BaCaGe2O6 (No. 2), non-spin-polarized; DFT (r2SCAN); ΔE_f -2.5 eV/atom
Tl4TiO4 (No. 11); DFT (r2SCAN); ΔE_f -1.6 eV/atom
RuO3 (No. 71); r2SCAN+rVV10; ΔE_f -0.9 eV/atom
Ag2AlO(BO3) (No. 14); DFT (r2SCAN); ΔE_f -1.9 eV/atom
YFeSi (Pnma); DFT-PBEsol; ΔE_f -0.6 eV/atom
Ca2La3Ge5 (No. 14); DFT (r2SCAN); ΔE_f -0.9 eV/atom
Ba3Ni2O5 (No. 71); r2SCAN+U; ΔE_f -2.1 eV/atom
FeP3N6 (No. 72); r2SCAN+rVV10; ΔE_f -0.5 eV/atom
DyAl2PBr6 (Cm); r2SCAN+rVV10; ΔE_f -1.5 eV/atom
SrRhAl (No. 156); DFT (r2SCAN); ΔE_f -0.8 eV/atom
Na2SrSn (Pmmn); DFT (r2SCAN); ΔE_f -0.4 eV/atom
TlAgHg2Si2O2F12 (No. 1); DFT (r2SCAN); ΔE_f -2.3 eV/atom
GeSb2Se5 (No. 14); HSE06+D3; ΔE_f -0.3 eV/atom
ZrW2O7 (No. 14); r2SCAN+rVV10; ΔE_f -2.7 eV/atom
Cu2V2O7 (Fdd2); DFT (r2SCAN); ΔE_f -1.9 eV/atom
BaCuGaP2 (No. 26); DFT (r2SCAN); ΔE_f -0.7 eV/atom
Ta4Nb2Fe7H3 (No. 155); DFT (r2SCAN); ΔE_f -0.1 eV/atom
Zn2Ga3Ge5 (No. 13); DFT (r2SCAN); ΔE_f 0.1 eV/atom
Ga3Te2 (No. 194); r2SCAN+rVV10; ΔE_f -0.1 eV/atom
NiFeHfO5 (P21/c); r2SCAN+U+rVV10; ΔE_f -2.3 eV/atom
Cu2MgCdO4 (No. 12); DFT (r2SCAN); ΔE_f -1.4 eV/atom
Ni2ZrS4 (P63/mmc); r2SCAN+rVV10; ΔE_f -0.9 eV/atom
HfSbPS6 (P21/c); r2SCAN+rVV10; ΔE_f -0.7 eV/atom
Sr5MnO6 (No. 29); DFT (r2SCAN); ΔE_f -2.7 eV/atom